Task: estimate the r²SCAN with HSE06 band edges result for GdSi/Ge(100) (remark: 4f levels left out).
Answer: electron barrier 0.337 eV and hole barrier 0.315 eV

Q: What does DFT-r2SCAN give for Fe2VSi (211) in Fm-3m?
A: The work function is 4.1 eV.

Task: estimate the DFT-r2SCAN result for Y8CN3 (10-17) in R-3m.
Answer: surface energy 1.2 J/m2

Q: What does r²SCAN+rVV10 with HSE06 band edges give for the Cs2HgO2(101) (I4/mmm)/PrOBr(001) (P4/nmm) heterointerface (remark: 4f levels left out)?
A: The valence offset (film less substrate) is 3.42 eV and the conduction offset (film less substrate) is 1.45 eV.

Task: estimate the r²SCAN+rVV10 result for Fm-3m ZrC(100) on Fm-3m HfN(100).
Answer: work of separation 4.39 J/m², shortest distance across 2.22 Å and contact potential 1.65 eV

Task: estimate the r²SCAN+rVV10 with HSE06 band edges result for a Ta2C(0001) (P-3m1)/Be2C(111) (Fm-3m) Schottky contact (remark: this method failed a lab check: a barrier's change between two metals on one substrate).
Answer: electron barrier 1.23 eV and hole barrier 0.679 eV

Q: What does r²SCAN+rVV10 give for InAl2P3 in Imm2?
A: The bulk modulus is 85 GPa.

Q: What does r²SCAN+rVV10 with HSE06 band edges give for monolayer WSe2 on VN(100) (remark: this method failed a lab check: a barrier's change between two contacts, against spectra)?
A: The electron barrier is 0.437 eV and the hole barrier is 1.31 eV.

Q: What does r²SCAN+rVV10 give for KLaO2(10-14) (R-3m) on top of SrTiO3(110) (Pm-3m)?
A: The work of separation is 0.557 J/m², the shortest distance across is 2.41 Å and the interface dipole is -0.881 eV.

Task: estimate the r²SCAN+rVV10 result for Bi(01-12) (R-3m) on top of Ba5Nb4O15(0001) (P-3m1) (remark: this method failed a lab check: work of separation).
Answer: work of separation 0.390 J/m²

Q: What does r²SCAN+rVV10 with HSE06 band edges give for a CuAl(10-1) (C2/m)/Al2O3(0001) (R-3c) Schottky contact (remark: this method failed a lab check: a barrier's change between two metals on one substrate)?
A: The electron barrier is 3.48 eV and the hole barrier is 4.71 eV.

Task: estimate the r²SCAN+rVV10 with HSE06 band edges result for R-3m YOF(0001) on R-3m AgScO2(0001).
Answer: valence offset (film less substrate) -3.49 eV and conduction offset (film less substrate) -0.355 eV

Q: What does HSE06 with r²SCAN's spin-orbit shift give for a WSi2N4/ZrS2 van der Waals heterostructure (remark: unreliable, as it has next to no gap)?
A: The calculated lower sheet's gap is 1.98 eV and the calculated upper sheet's gap is 2.73 eV.

Q: What does r²SCAN+rVV10 give for SrCaSi(100) (Pnma) on top of CdSe(110) (F-43m)?
A: The work of separation is 1.13 J/m², the shortest distance across is 2.47 Å and the interface dipole is -2.16 eV.

Task: estimate the r²SCAN with HSE06 band edges result for Ti3Sr on amorphous SiO2 (remark: a learned potential made the glass; doubtful).
Answer: hole barrier 6.59 eV

Q: What does r²SCAN+rVV10 give for a BiClTe/GeS van der Waals heterostructure?
A: The binding energy is 15.6 meV/Å², the spacing is 3.43 Å and the interface dipole is -0.0642 eV.

Q: What does r²SCAN+rVV10 with HSE06 band edges give for Pnma CaTiO3(010) on Cmcm Ta3N5(110)?
A: The valence offset (film less substrate) is -1.66 eV and the conduction offset (film less substrate) is 0.0343 eV.

Task: estimate the DFT-r2SCAN result for BiNbO4 (100) in Pnna.
Answer: surface energy 0.8 J/m2

Q: What does r²SCAN+rVV10 give for GeSb2Te4(0001) (R-3m) on top of Cu2CdSiS4(010) (Pmn21)?
A: The work of separation is 0.277 J/m², the shortest distance across is 3.50 Å and the interface dipole is -0.0163 eV.

Q: What does r²SCAN+rVV10 give for Mo(110)/anti-anatase-type Mo2N(100)?
A: The work of separation is 4.50 J/m², the work of adhesion (at most twice the metal's surface energy) is 4.50 J/m², the contact angle is 70.5 degrees and the spacing is 2.22 Å.

Task: estimate the r²SCAN+rVV10 result for MgV2O6(10-1) (C2/m) on top of Si(110) (Fd-3m), coincidence cell 4.
Answer: work of separation 1.51 J/m², shortest distance across 1.66 Å and interface dipole -0.0792 eV

Q: What does DFT-r2SCAN give for USc5C5 in C2/m (remark: the magnetic order is undecided)?
A: The magnetic moment is 0.1 μB/atom.

Q: What does r²SCAN+rVV10 with HSE06 band edges give for the GaSb(110) (F-43m)/PbTiO3(100) (P4mm) heterointerface?
A: The valence offset (film less substrate) is 2.14 eV and the conduction offset (film less substrate) is -0.101 eV.

Q: What does r²SCAN+rVV10 give for NiAl(111) (Pm-3m) on top of Sr3P2O8(0001) (R-3m) (remark: this method failed a lab check: work of separation)?
A: The work of separation is 0.617 J/m².